Simulation summary

| Formula | Space group | Case | Functional | Remark | Result |
|---|---|---|---|---|---|
| gas-phase protolysis Ni(acac)2 + HCl → Ni(acac)Cl + Hacac | - | Hacac: acetylacetone (enol), acac: acetylacetonate | ωB97M-V//ωB97X-D3(BJ) (ωB97X-V for some structures) | this method missed its lab check on activation energies; the saddle lies below the separated products; a ground state's spin is unsure | ΔH‡ (298 K, triplet path, vs. separated reactants) -17.4 kJ/mol |
| (110)-oriented ZnF2 surface | - | ligand transfer F* + SiCl4 → Cl* + SiFCl3, which hands Cl to a top Zn atom (originally bonded to 5 F), A = 1.65 nm² per surface cell | rev-vdW-DF2//r2SCAN+rVV10 | r2SCAN+rVV10 missed its lab check on barriers | activation energy Ea, referenced to the adsorbed state 0.61 eV; TS energy relative to separated reactants 0.00 eV; reverse activation energy from the adsorbed products 0.77 eV; overall barrier including desorption (largest rise from any state to a later one) 0.61 eV |
| O vacancy near the amorphous HfO2/amorphous In3GaZn2O8 interface | - | 1.2 Å into the amorphous HfO2 from interface 2, total charge +1, reaction: H in the O vacancy → the vacancy + H on a nearby anion | HISS + transition-state theory with a kT/h prefactor | one path at one site in one model; the products have a lower arrangement; not checked against measurements | log10 of the ZPE-corrected reverse rate constant in s⁻¹ at 125 °C 8.6; log10 of the ZPE-corrected reverse rate constant in s⁻¹ at 400 °C 10.6 |
| gas-phase reaction e + MoHF5 → MoHF4⁺ + F + 2e with rearrangement of the fragment ion | - | - | r2SCAN-D4//ωB97X-D3(BJ) | not checked against measurements; lacks the spin-orbit correction | thermochemical threshold at 0 K 13.40 eV |
| clean InP(110) | - | intact adsorbed acetic acid, adsorption density 0.68 nm⁻² | r2SCAN on r2SCAN+rVV10 geometries | - | adsorbate-induced VL shift vs. the surface before adsorption -0.47 eV |
| reaction HCl* + O* → OH* + Cl* on Al-terminated θ-CuAl2(001) precovered with 13.7 O per nm² | - | lateral cell area: 1.46 nm² | harmonic transition-state theory on optB88-vdW//rev-vdW-DF2 | the same calculation in rev-vdW-DF2 missed its lab check on clean surfaces' barriers; the surface itself rearranges; the layer rearranges into a lower form than its reference; the layer has a lower arrangement that the search missed; the layer rearranges into a higher form than its reference, and a lower one may exist; may include a further rebuilding of the surface; the path may rise further; only an estimate, as no saddle converged; may be too fast, as any rise to the separated fragments isn't counted | log10 of the site-normalized backward rate constant in s⁻¹ at unit coverages, 300 °C -10.2 |
| a 2-atom Ir cluster on α-cristobalite SiO2(101) with 2.4 OSiMe3 and 2.4 OH per nm² | - | unreacted with the surface | r2SCAN+rVV10 | this method missed its lab check; may include a change of the surface itself; an atom lies within the surface; rests on an intact structure that is metastable against reacting with the surface | energy of the heaped or upright form less the flat-lying form 0.08 eV |
| bare Mo(110) | - | diethylzinc adsorbed, 1.12 nm² cell | r2SCAN+rVV10 | - | adsorption-induced dipole moment per cell, positive if its positive end points away from the surface 0.31 e Å; work function change ΔΦ on adsorption -0.52 eV; zero-point energy correction to the adsorption energy -0.05 eV; adsorption entropy ΔS_ads at 250 °C and 1 bar, harmonic approximation -173 J/(mol K) |
| dimerized Si0.5Ge0.5(100)-(2×1) with all dimer atoms singly capped by hydrogen | - | etch step (*Si)Ge(OH)3 + H2O(g) → *SiH + Ge(OH)4(g) (H2O breaking the last Ge-Si back bond; once the site has reacted with 2 H2O), scission of the 2.39 Å bond at the Ge with starting bonds Ge-O 1.78, 1.79, 1.80 Å and Ge-Si 2.39 Å, in-plane cell area 1.22 nm² | RPBE//r2SCAN+rVV10 | r2SCAN+rVV10 missed its lab check on barriers; a higher saddle may lie on the way; may include the relief of strain in an etched pit; one random arrangement of the alloy; the saddle covers only part of the step | reverse activation energy relative to the adsorbed products 1.88 eV |
| [Co(C6H5O3)(H2O)4]+ (solvent: water) | - | octahedral, quartet, ligand bound by 1 carbonyl O and 1 phenolic O; ligand, in any protonation state: maltolate | B3LYP-D4/C-PCM with no outer waters | - | bond length from Co to the ligand's phenolic O 2.020 Å; bond length from Co to the ligand's carbonyl O 2.094 Å; d_min(Co–OH2) 2.137 Å; longest Co–O(H2O) bond 2.178 Å |
| adsorbed InCl3 on amorphous InGaZnO4 at an OH coverage of 6.9 groups per nm² | - | intact molecule, surface coverage 0.86 nm^-2 | RPBE-D3//r2SCAN+rVV10 | not checked against measurements; partly dissociated, with a bond stretched by over 18%; one small patch, and a learned potential made the glass; counts from the monomer, though the vapour can be largely dimers; the surface is metastable, as it has a lower form; a bond of the surface opens | energy of adsorption, negative when adsorption is favorable -2.19 eV |
| w-Ga0.75Sc0.25N:Y with Y at 8.33% of cation sites | - | fully relaxed, single Ga32Sc12Y4N48 SQS | r2SCAN+rVV10 | - | mean Ga charge state from Bader partitioning, positive for electron loss 1.64 e; mean Y charge state from Bader partitioning, positive for electron loss 1.98 e; mean Sc charge state from Bader partitioning, positive for electron loss 1.89 e; mean N charge state from Bader partitioning, positive for electron loss -1.73 e |
| fluorite cerium dioxide | - | Al atom occupying a Ce lattice site | DD-RSH-CAM | - | dNN(Al–O) at q = -1 1.79 Å; off-centre displacement of the Al atom at charge -1 0.85 Å |
| AuCu3-type YSn3 | #221 | (111)-oriented single crystal, current in the (111) plane at 90° to [10-1], completely diffuse boundary scattering at the surfaces | r2SCAN + a Boltzmann size-effect model | not checked against measurements; its bulk resistivity comes from a calculation that missed its lab check; the phonons aren't converged | ρ(295 K) of a square wire, w = h = 5 nm 44.7 uOhm cm; ρ(295 K) of a square wire, w = h = 10 nm 36.0 uOhm cm; ρ(295 K) of a square wire, w = h = 20 nm 31.8 uOhm cm |
| reaction SiH(NH2)3(g) + e⁻ → Si(NH2)3⁻(g) + H(g) | - | - | ωB97M-V//ωB97X-D3(BJ) | not checked against measurements | thermochemical threshold at 0 K 3.28 eV |
| SiO2 on Si(001) under 1.5% biaxial tension | - | O atom (bonded to 1 Si at 1.53 Å; 0.0 Å from the defect's centre; 5.5 Å into the amorphous SiO2 from the interface) at an O dangling bond (backed by one Si) (charge -1; 5.5 Å into the amorphous SiO2 from the interface) in a stack | hybrid DFT (HSE06) | one small model of the interface | net charge on O from ground-state IAO population analysis -1.06 e |
| adsorbed HN(CH3)2 on N/Ti-terminated TiN(100) | - | - | RPBE//rev-vdW-DF2 | the same calculation in rev-vdW-DF2 missed its lab check | Ead (negative = bound) -0.19 eV; E_f [CH4(g)/NH3(g)/H2(g) reference] 2.00 eV |
| gas-phase ligand exchange between HfF4 and Al(C2H5)3 to form Hf(C2H5)F3 and Al(C2H5)2F | - | - | PBE0-D3(BJ)//ωB97X-D3(BJ) | not checked against measurements; one step's saddle wasn't found in DFT | TS enthalpy at 298 K relative to separated reactants (singlet pathway, step 2 of 2) -44.9 kJ/mol |
| fragmentation of gaseous Fe(PF3)3 into Fe(PF3)2 and PF3⁻ upon electron capture | - | - | B2GP-PLYP-D3(BJ)//ωB97X-D3(BJ) | not checked against measurements; spin-contaminated | thermochemical threshold at 0 K 2.08 eV |
| CH2CNHC* → CH2CNC* + H* on Ru(0001) | - | - | harmonic transition-state theory on optB88-vdW//rev-vdW-DF2 | the same calculation in rev-vdW-DF2 missed its lab check on barriers | log10(k1/s⁻¹), forward step, T = 200 °C 1.5; log10(k1/s⁻¹), forward step, T = 300 °C 3.6; log10(k1/s⁻¹), forward step, T = 400 °C 5.0; log10 of the site-normalized backward rate constant in s⁻¹ at unit coverages, 300 °C 2.5 |
| gallium nitride | - | Cu atom occupying a Ga lattice site, q = -1, 1 unpaired spin, defect density 1e20 cm⁻³, without phonon-carrier scattering | HSE06 (partly with r2SCAN force constants) + T-matrix and Boltzmann transport | the same calculation in r2SCAN missed its lab check on dopants that give free carriers; the defect's scattering is probably a little low; leaves out scattering by the defect's spin or reorientation | mode-averaged phonon-defect scattering rate at 1 THz with only the interatomic force constants (IFCs) perturbed 1.8 ns⁻¹; mode-averaged phonon-defect scattering rate at 1.5 THz with only the interatomic force constants (IFCs) perturbed 12 ns⁻¹; mode-averaged phonon-defect scattering rate at 2 THz with only the interatomic force constants (IFCs) perturbed 59 ns⁻¹; mode-averaged phonon-defect scattering rate at 3 THz with only the interatomic force constants (IFCs) perturbed 150 ns⁻¹; mode-averaged phonon-defect scattering rate at 4 THz with only the interatomic force constants (IFCs) perturbed 110 ns⁻¹; mode-averaged phonon-defect scattering rate at 6 THz with only the interatomic force constants (IFCs) perturbed 46 ns⁻¹ |
| the gas-phase dissociative ionization e⁻ + SiMe2(OSiMe3)2 → SiMe2(OSiMe3) + OSiMe3⁺ (rearranged) + 2 e⁻ | - | parent molecule: octamethyltrisiloxane | r2SCAN-D4//ωB97X-D3(BJ) | not checked against measurements | thermochemical threshold at 0 K 11.87 eV |
| XeF2/Pt(111), clean surface | - | intact molecule, surface coverage 0.94 nm^-2 | r2SCAN+rVV10 | this method missed its lab check; a lower site may have been missed; at best metastable, as a reacted form is lower in r2SCAN+rVV10 | energy of adsorption, negative when adsorption is favorable -0.50 eV |
| (001) MgO/BeO superlattice in the rock-salt structure | - | period of 5 + 1 cation planes, relaxed to zero stress | DFT (LDA) | not checked against measurements | energy with respect to 0.833 rock-salt MgO + 0.167 wurtzite BeO 200.3 meV per formula unit |
| Ga-substituted rutile TiO2 with interstitial lithium (8-f.u. supercell, 1 Ga_Ti, 1 Li_i) | - | stress-free P-1 cell, most stable atomic arrangement found | r2SCAN+rVV10 | not checked against measurements | O contribution to the valence band maximum 0.97; CBM Ti fraction 0.92; CBM O fraction 0.07 |
| Cr adatom on a free-standing 1T-HfSe2 monolayer with a nearest-neighbour Se divacancy across the layer, one vacancy in the top and one in the bottom face | - | - | rev-vdW-DF2 on r2SCAN+rVV10 geometries | not checked against measurements; the empty opening is metastable; assumes that the spin changes freely | trans-sheet penetration energy barrier measured from the as-landed position 0.93 eV |
| In-Ga-Zn oxide (amorphous, 1:2:1 metal atomic ratio) | - | Ga atom (bonded to 4 O; 2.55 Å from the defect) (the higher in coupling of 2 such) at interstitial H (charge +1; as a hydroxyl; nearest metals Ga at 2.5 Å, Ga at 2.5 Å, In at 2.6 Å, Ga at 2.9 Å and Ga at 3.3 Å) | LAK on r2SCAN geometries | such values missed their lab check; a learned potential made the glass | ⁷¹Ga quadrupolar coupling constant C_Q 21.9 MHz |
| Si on the Mo site at the coincidence interface between tetragonal MoSi2(110) and Ti-terminated TiN(111) | - | one antisite atom per 0.71 nm², 4:9 coincidence of surface cells, 0.1° rotation, TiN strained by 0.9% and 0.6% | DFT (r2SCAN) | this method missed its lab check; an idealized interface, with no sites tried inside the TiN; the conductor would break within itself first | antisite-induced change in W_sep per atom, Rice–Wang thermodynamic model, antisite on the TiN fracture surface (negative if embrittling) -0.48 eV; antisite-induced change in the work of separation per area, TiN fracture surface -0.11 J/m2 |
| bare Cu(111) vs. methylated a-SiO2 as a SiOCH model (2.8 nm⁻² Si-CH3, 1.4 nm⁻² OH) | - | initial uptake of bis(ethylcyclopentadienyl)ruthenium after the inhibitor butanethiol (100 Pa; a full layer wherever it stays), precursor pressure of 10 Pa | transition-state theory on optB88-vdW//r2SCAN+rVV10 (no better than guessing on published processes) | r2SCAN+rVV10 missed its lab check on sticking probabilities; first steps on ideal surfaces, not a film's selectivity; one patch of a glass that a learned potential made; the limits are for a further step that takes 1 s or no time; the slab may have a lower form; this approach missed its lab check on selectivity; uptake on Cu(111) is rough; uptake on SiOCH may be too high | lower bound on the orders of magnitude by which uptake is faster on Cu(111) than on SiOCH at 150 °C -19.3; upper limit of log10 of the uptake rate on Cu(111) over that on SiOCH at 150 °C -15.6 |
| reactant complex of the gas-phase reaction Ru(tmm)(CO)2 + Si(OH)(CH3)(OSiH3)2 → RuH(OSi(CH3)(OSiH3)2)(tmm)(CO)2 | - | singlet; second reactant: a molecular model of a silanol beside a methyl; surface modeled: a low-k organosilicate; tmm: trimethylenemethane | PW6B95-D3(BJ)//ωB97X-D3(BJ) | not checked against measurements | H_rel (298 K, separated reactants as zero) -119.8 kJ/mol |
| W(110) (clean surface) | - | HfCl4 adsorbed on a full inhibitor layer of trimethoxy(phenyl)silane (bound by SiPh(OMe)3 → SiC9H13O3* + ½ H2; 1.3 per nm²), less one molecule per cell,, lateral cell area 1.48 nm², under 10 Pa of gas | transition-state theory on optB88-vdW//r2SCAN+rVV10 | not checked against measurements; with estimated vibrations | log10 θeq of the intact molecule at 250 °C, neglecting reactions 0.0 |
| a-In-Ga-Zn-O (In:Ga:Zn = 1:1:4) containing an H_i defect | - | simulation cell of 156 atoms, sample ID 5, Fermi level at the conduction band bottom, energies vs. ½H2 | DD-PBE0 | a learned potential made the glass; not checked against measurements | formation energy at the most stable site in charge state +1 -0.61 eV; minimum formation energy across sites in the -1 charge state, excluding non-hydride configurations at -1 0.23 eV |